PBEsol ΔSCF on r2SCAN+rVV10 geometries gives a C atom (in a molecule with no bond to the surface; bonded to 3 F and C) of intact adsorbed CF3COOH on amorphous SiO₂ with 4.1 OH groups/nm² (surface coverage 0.69 nm⁻²) (remark: not checked against measurements; one small patch, and a learned potential made the glass; the surface is metastable, as it has a lower form) a C 1s binding energy shift relative to C bonded to 3 F and C in gas-phase CF₃COOH of -0.93 eV.

HSE06 ΔSCF on r2SCAN+rVV10 geometries gives a C atom (bonded to 3 H and C; 1.8 Å above the adsorbate-free surface's top heavy atom) of intact adsorbed GaEt3 on pristine monoclinic HfO₂(1̄11) (surface coverage 0.76 nm⁻²) (remark: not checked against measurements) a carbon 1s core-electron binding energy shift (ΔCEBE) relative to the C site bonded to 3 H and one C in gaseous Ga(C2H5)3 of -0.61 eV.

PBEsol ΔSCF on r2SCAN+rVV10 geometries gives a C atom (bonded to 3 H and N; one of 2 alike) of intact adsorbed SiMe3(NMe2) on bare Ru(0001) (coverage 0.99 per nm²) (remark: not checked against measurements) a C 1s core-level shift vs. C bound to 3 H and N in gas-phase DMATMS after adding the work function of the adsorbate-free surface of -0.58 eV.